Simulation summary

| crystal | symmetry | functional | remark | energy of formation [eV per atom] |
|---|---|---|---|---|
| orthorhombic Ga2AlP3 | Imm2 | PBE | - | -0.50 |
| monoclinic Ba3PbS2O10 | Cm | PBE | - | -2.12 |
| Ga2AlInO6 | Cm | PBEsol | - | -2.14 |
| monoclinic Ca4SnPbO8 | P2/m | PBEsol | doubtful: it includes the strain energy of another functional's geometry | -2.39 |
| rhombohedral SnSi6C7 | R3m | r2SCAN | doubtful: it includes the strain energy of another functional's geometry | -0.11 |
| ScInO3 | R3c | PW91 | - | -2.61 |
| trigonal ordered Hf0.75Zr0.25Mn2 | P3m1 | r2SCAN | doubtful: it includes the strain energy of another functional's geometry | 0.06 |
| monoclinic Ni8Al4Bi3Sb | Cm | PET-OMat-S (machine-learned potential) | - | -0.20 |
| trigonal In3PAs2 | P3m1 | r2SCAN | doubtful: it includes the strain energy of another functional's geometry | -0.38 |
| LiAuCuIn | F-43m | PBE+D3 | doubtful: it includes the strain energy of another functional's geometry | -0.36 |
| monoclinic NaLaCd4P4 | P2/m | PBEsol | - | -0.49 |
| monoclinic Ag6In8BiSb | Cm | PW91 | doubtful: it includes the strain energy of another functional's geometry | 0.04 |